Y3Ni2PdIn3 [P-62m, hexagonal]
functional: r²SCAN
volume: 20.7 Å³/atom

Li2MnCr(PO4)2 [P2_1/m, monoclinic]
functional: r2SCAN+U
largest spin moment within a sphere: 4.24 μB